(010)-oriented ordered NiGe0.5Si0.5 surface (Pmc21), 16.9 Å film by DFT-PBEsol → E_surf 2.25 J m-2